Simulation summary

thallium chromium molybdenum sulfide Tl2Cr9MoS16 (P-1, #2), transition: Curie; r2SCAN fit to orders; Curie–Weiss temperature Θ_CW from exchange parameters fitted to magnetic orderings -154 K